Computed values

[rev-vdW-DF2//r²SCAN+rVV10] beta-ZrF4 (-111), ligand transfer F* + Hhfac → hfac* + HF, which hands hfac to a top Zr atom (originally bonded to 6 F), 1.80 nm² surface cell (remark: not checked against measurements): adsorption energy before reaction (negative if bound) = -0.76 eV, reaction energy (from the separated reactants to the separated products) = 0.02 eV, reaction energy (from the separated reactants to the adsorbed products, before desorption) = 0.03 eV, desorption energy of the gaseous product = -0.01 eV
[r2SCAN] c-silicon, Si_i, total magnetic moment 1 μB for q = +1 and 0 μB for q = 0, metastable configuration at q = +1 (remark: one charge is never the lowest (negative U); one vibration describes it poorly; such values missed their lab check): Huang Rhys factor (charge +1, from the geometry of charge 0) = 20, effective phonon energy (charge +1, along the +1/0 configuration coordinate) = 32 meV, Huang Rhys factor (charge 0, from the geometry of charge +1) = 6.8, effective phonon energy (charge 0, along the +1/0 configuration coordinate) = 20 meV
[r2SCAN] Si dangling bond (backed by one Ge, one O and one Si) with added OH near the interface of SiO2 on Si0.5Ge0.5(001) strained to Si, depth in Si0.5Ge0.5 = 0.7 Å, relative to interface 2 (remark: one site in one model; this method missed its lab check): O-H bond length (charge state 0) = 0.970 Å, harmonic O-H stretch wavenumber (charge state 0) = 3537 cm-1, anharmonic O-H stretch wavenumber (charge state 0) = 3270 cm-1, harmonic O-D stretch wavenumber (charge state 0) = 2575 cm-1, anharmonic O-D stretch wavenumber (charge state 0) = 2434 cm-1
[r²SCAN+rVV10 on r²SCAN geometries] initially bare Ru(10-10), then modified (added O: 17.4 per nm²), recoil ejection of O from the surface, kick along the outward normal to the O atom, which has 2 O-Ru bonds to the surface and is outermost, 0.92 nm² cell at 0 K (remark: the same calculation in r2SCAN missed its lab check on differences between elements' cohesive energies): frozen-atom removal energy (to take neutral O far away with every atom frozen) = 6.07 eV
[transition-state theory on r²SCAN+rVV10] β-phase Ga2O3(010) surface after hydroxylation, with areal densities of 5.8 nm⁻² for terminal OH and 5.8 nm⁻² for bridging OH, reaction O-SnMe3* + H2O → O-SnMe2(OH)* + CH4 (co-reactant's ligand exchange; following O-H* + SnMe4 → O-SnMe3* + CH4; the grafted Sn is bonded to one O of the surface), 1.37 nm² surface cell (remark: this method missed its lab check on barriers): log10 of the rate constant of crossing the barrier in s⁻¹ (from the adsorbed state, 400 °C) = 2.9
[rev-vdW-DF2] Sb_3/TiO2(110) (rutile, clean surface), most stable configuration found, no reaction with the surface (remark: the same calculation in r2SCAN+rVV10 missed its lab check; depends on the slab's thickness): binding energy per atom against isolated adatoms (positive if bound) = 0.96 eV, energy to detach one atom as an isolated adatom = 1.77 eV, binding energy per atom against free atoms (positive if bound) = 2.53 eV
[rev-vdW-DF2] clean ZrN(100) surface, ordered monolayer of the phosphonic acid C8H19O3P (R-PO(OH)2 → RPO3H* + ½ H2, R = octyl), packing density 3.82 molecules/nm², 2 per supercell (remark: not checked against measurements): reaction energy per molecule (from the uncoated surface and the gas, negative if favourable) = -4.43 eV, reaction energy per area (from the uncoated surface and the gas, negative if favourable) = -16.9 eV/nm², work function of the uncoated surface = 2.73 eV
[ωB97M-V//ωB97X-D3(BJ)] gas-phase dissociative electron attachment e⁻ + Pt(NH2)(acac) → Pt(acac) + NH2⁻, acac: acetylacetonato (remark: not checked against measurements): thermochemical threshold energy at 0 K = 2.83 eV
[r²SCAN on r²SCAN+rVV10 geometries] hydroxylated monoclinic HfO2(001) surface (7.6 bridging OH/nm²), surface O atom (bonded to H and 2 Hf; donating an H bond to O; 0.3 Å below the adsorbate-free surface's top heavy atom) beside reacted HBr (split into Br (on Hf) and H (on O)), areal coverage of 0.95 per square nanometer (remark: other products may be lower): Bader charge of O (ground state) = -1.31 e, Bader charge of O (with the core hole, counting its charge) = -0.83 e
[ωB97M-V//ωB97X-D3(BJ)] gas-phase protolysis Pt(CH3)3Cp + PH3 → Pt(CH3)2(PH2)Cp + CH4: Eckart tunneling factor at the highest transition state (100 °C) = 2.1, Eckart tunneling factor at the highest transition state (200 °C) = 1.5, Eckart tunneling factor at the highest transition state (300 °C) = 1.3, Eckart tunneling factor at the highest transition state (400 °C) = 1.2
[HSE06+D3(BJ)] Se vacancy decorated with Cl near the amorphous HfO2/monolayer WSe2 interface, at a depth of 1.6 Å in single-layer WSe2 from interface 1 (remark: one site in one model; a metastable level; its depth differs with its charge; this method missed its lab check): transition level above valence band of monolayer WSe2 (0/-1) = 0.86 eV
[rev-vdW-DF2] α-cristobalite SiO2(101) surface with 4.9 single silanol groups per nm², band of the Si-O stretch of OH bonded to Si (one mode per cell) at the reacting site after the step O-H* + GaMe3 → O-GaMe2* + CH4, cell area 1.6 nm² (remark: not checked against measurements; the product may have lower forms): infrared intensity (per cell, field normal to the surface) = 49 km/mol
[HSE06 on r²SCAN geometries] amorphous Ga-Zn mixed oxide with a molar Ga-to-Zn ratio of 1:2, Zn atom (bonded to 5 O; 3.76 Å from the defect) at an O vacancy holding one H (charge -1; as H on metal; the missing O was bonded to 1 Ga and 3 Zn; nearest metals Zn at 1.8 Å, Zn at 1.9 Å, Ga at 2.3 Å, Zn at 2.4 Å and Zn at 3.3 Å) (remark: such values missed their lab check; a learned potential made the glass; metals trap two of the electrons, and in HSE06 such forms are almost never as stable as charge +1; includes a lasting rearrangement of the glass): quadrupole coupling C_Q of ⁶⁷Zn = -12.5 MHz
[r²SCAN+rVV10] cadmoselite (cadmium selenide), Er_Cd: Bader charge of the Er atom (defect charge +1) = 1.88 e
[DD-PBE0 on HSE06 geometries] zinc-blende SiGe, Ni_Si, an ordered alloy, charge +1, spin 1/2, about C3v symmetry, nucleus: Ni with 4 Ge at 2.31 to 2.35 Å, part of the defect and with the most spin (remark: not checked against measurements; sensitive to the k-mesh; rough, as it's sensitive to the k-mesh): quadrupole coupling eQVzz/h of ⁶¹Ni = -21.5 MHz
[PBEsol on r²SCAN geometries] CoSi2 [Fm-3m], V on Co's site (remark: not checked against measurements): solution energy (against bulk V and bulk Co) = 2.46 eV
[HSE06] wurtzite aluminum nitride, O_N–Y_Al pair, defect charge 0, electron spin 1/2, point symmetry ~C1 (remark: this charge is never the stable one): net spin on all the Al atoms = 0.42 electrons, net spin on all the N atoms = 0.26 electrons, net spin on all the O atoms = 0.08 electrons, net spin on all the Y atoms = 0.23 electrons
[r²SCAN on r²SCAN+rVV10 geometries] clean In0.5Ga0.5As(110), F atom (bonded to C; one of 6 alike) of intact adsorbed hexafluoroacetylacetone (enol), areal coverage of 0.69 per square nanometer (remark: the alloy is an ordered stand-in): Bader charge of F (ground state) = -0.67 e, Bader charge of F (with the core hole, counting its charge) = 0.06 e, adsorbate's gain of Bader electrons with the core hole (which overstates the charge transfer) = 0.20, range of the initial-state F 1s shifts over the like atoms (highest less lowest) = 0.36 eV
[r2SCAN] initially bare TiN(100), then modified (N replaced by 2 O: 8.4 per nm²), recoil ejection of TiO from the surface, kick along the outward normal to the group TiO as a whole with ligands that it shared with its neighbours, which has 1 Ti-N, 3 Ti-O and 2 O-Ti bonds to the surface and whose Ti lies 2.55 Å below the highest atom, 0.71 nm² cell at 0 K: length of its Ti-N bond to the surface (before the kick) = 1.90 Å, mean length of its Ti-O bonds to the surface (before the kick) = 1.96 Å, mean length of its O-Ti bonds to the surface (before the kick) = 2.02 Å, Ti-O bond length within the group (before the kick) = 1.91 Å, total Bader charge of the group (before the kick) = 0.83 e, Bader charge of the kicked Ti (before the kick) = 2.04 e
[LAK on r²SCAN geometries] amorphous In-Ga-Zn oxide (In:Ga:Zn = 1:4:1), Ga atom (bonded to 5 O; 3.73 Å from the defect) at an O vacancy holding one H (charge -1; as H on metal; the missing O was bonded to 1 In, 1 Ga and 1 Zn; nearest metals Ga at 1.7 Å, In at 2.0 Å, Zn at 2.2 Å, Ga at 3.2 Å and Ga at 3.7 Å) (remark: such values missed their lab check; a learned potential made the glass; metals trap two of the electrons, and in HSE06 such forms are almost never as stable as charge +1): quadrupole coupling C_Q of ⁷¹Ga = 21.9 MHz
[r²SCAN+rVV10] a free-standing (101) film of 8 cation layers cut from polar orthorhombic (Pca21) Hf0.5Zr0.5O2, polar axis c, Hf and Zr in alternate planes, with 3 NH3 taken up on each face per 37 Å² cell (remark: not checked against measurements; includes the effect of the field from its faces' net charge; the bare film is only metastable; it may have no barrier to the lower form; only metastable): energy change from the bare film (per NH3 taken up, negative if favorable) = -1.190 eV
[HSE06 ΔSCF on r²SCAN geometries] amorphous In-Zn oxide (In:Zn = 5:1), In atom (with a share of the trapped electrons; neighbours O at 2.11, 2.18 and 2.20 Å; nearest metal Zn at 2.90 Å; 1.57 Å from the defect) at an O vacancy (charge 0; the missing O was bonded to 2 In and 2 Zn; nearest metals In at 1.6 Å, Zn at 1.9 Å, In at 2.2 Å, Zn at 2.7 Å and In at 3.8 Å) (remark: not checked against measurements; a learned potential made the glass; it may ionize in a larger cell): core-level In 3d binding-energy shift (relative to its element's mean in the defect-free film) = -0.21 eV
[harmonic transition-state theory on r²SCAN+rVV10//rev-vdW-DF2] HI* → H* + I* on Si-terminated TaSi2(10-12) with 6.5 I/nm² preadsorbed, surface cell area 1.53 nm² (remark: the same calculation in rev-vdW-DF2 missed its lab check on clean surfaces' barriers; the surface itself rearranges; the barrier may be too high, as the path starts above the reactants' lowest state; the layer rearranges into a higher form than its reference, and a lower one may exist; the search may have missed a lower arrangement of the layer): log10 of the backward rate constant in s⁻¹ (300 °C, per site at unit coverages) = 4.6
[PBE0-D3(BJ)/SMD//B3LYP-D4] aqueous cleavage of the Ge-Ge bond of Ge(OH)-Ge at a corner of a ten-atom cage cut from germanium and capped with H, as on a (111) face (a cluster model of germanium) by HF, 3 additional explicit water molecules, 1 M etchant, associative mechanism (remark: this method missed its lab check): Gibbs energy of the reactant complex relative to the separated reactants (25 °C) = 10.3 kJ/mol, Gibbs energy of the first transition state relative to the separated reactants (Ge-F forms, 25 °C) = 103.2 kJ/mol, Gibbs energy of the first intermediate relative to the separated reactants (adduct, 25 °C) = 91.2 kJ/mol, Gibbs energy of the second intermediate relative to the separated reactants (with the bond broken and a new group on the center, 25 °C) = 130.3 kJ/mol, Gibbs energy of the third transition state relative to the separated reactants (H transfer, 25 °C) = 129.5 kJ/mol, Gibbs energy of the product complex relative to the separated reactants (25 °C) = 27.3 kJ/mol
[harmonic transition-state theory on optB88-vdW//rev-vdW-DF2] the reaction Al(C2H5)Br2* → Al(C2H5)Br* + Br* on Al-terminated D023-ZrAl3(110) (remark: the same calculation in rev-vdW-DF2 missed its lab check on barriers): log10 of the forward rate constant in s⁻¹ (200 °C) = 12.1, log10 of the forward rate constant in s⁻¹ (300 °C) = 12.2, log10 of the forward rate constant in s⁻¹ (400 °C) = 12.2, log10 of the backward rate constant in s⁻¹ (300 °C, per site at unit coverages) = 11.2, log10 of the reaction probability per collision from the gas (300 °C) = 0.0
[r²SCAN on HSE06 geometries] 3C-silicon carbide, Zn_Si, 3C polytype, charge +1, spin 3/2, about Td symmetry, nucleus: Si with 4 C at 1.88 to 1.89 Å, 3.46 Å from the atom with the most spin, mean of 12 alike (remark: the isotropic part lacks core polarization): isotropic ²⁹Si hyperfine coupling a = 1.90 MHz, axial ²⁹Si hyperfine coupling b (A∥ = a + 2b) = -0.10 MHz
[r²SCAN+rVV10] 3-layer stack of α-In2Se3-type In2S3 (fourfold side down) in AbBcA BaAcB AbBcA stacking, bottom-up stacking notation, uppercase anions (remark: not checked against measurements; rough, as the gap is nearly or fully closed): interlayer binding energy (per interface) = 16.96 meV/Å², electrostatic potential step (vacuum above minus below) = -3475.4 mV, out-of-plane 2D polarization (positive upward) = -30.772 pC/m
[r²SCAN+rVV10 on r²SCAN geometries] interstitial Co in a-SiOₓ with stoichiometry parameter x = 1.75, lowest-energy site per supercell, averaged over supercells (remark: not checked against measurements; the glass is a bond-switching model; charge or spin leaves the guest in some cells; inside a band): transition level above valence band (+3/+2) = -1.01 eV
[transition-state theory with Eckart tunneling on ωB97M-V//ωB97X-D3(BJ)] the gas-phase abstraction Cu(P(CH3)3)(acac) + NH2 → Cu(P(CH2)(CH3)2)(acac) + NH3, acac: acetylacetonate (remark: not checked against measurements; overstated, as the saddle lies below the reactants): log10 of the reaction probability per collision (100 °C, high-pressure limit) = -3.5, log10 of the reaction probability per collision (200 °C, high-pressure limit) = -3.9, log10 of the reaction probability per collision (300 °C, high-pressure limit) = -4.2, log10 of the reaction probability per collision (400 °C, high-pressure limit) = -4.3
[DD-r²SCAN] ZrSiO4 [I41/amd], vacancy of Si, net spin 2 μB at charge 0 and 1 μB at charge -1 (remark: the same atoms are lower as another defect; from an extrapolated curve; such barriers missed their lab check, and real ones can be far lower): classical capture barrier from the configuration-coordinate curves (electron capture at charge 0) = 1.56 eV, classical capture barrier from the configuration-coordinate curves (hole capture at charge -1) = 0.63 eV
[harmonic transition-state theory on rev-vdW-DF2] reaction Rh(CH2CHCHCH2)(Cp)* → Rh(Cp)* + CH2CHCHCH2* on Rh(111) precovered with 12.7 H per nm², surface cell area 1.57 nm² (remark: this method missed its lab check on clean surfaces' barriers; no saddle was found on the path; may be too fast, as any rise to the separated fragments isn't counted): log10 of the reaction probability per collision from the gas (300 °C, if the layer doesn't block it) = -0.1
[PBEsol with a finer k-mesh on r²SCAN+rVV10 geometries] zero-bias junction of FE Hf0.5Zr0.5O2(001) (Pca2_1) with Ti-terminated TiB2(0001) on both sides, 8 cation planes thick, ordered alloy, AlB2-type TiB2 strained to fit the film, abrupt single-domain model, polarization counted from cubic fluorite, polarized from bottom to top, with one O moved from the film's outermost layer into the electrode at the bottom interface, one per 79 Å², neutral cell (remark: the same calculation in r2SCAN+rVV10 missed its lab check; includes a change in the film far from the defect): energy to move that O into the electrode = 7.19 eV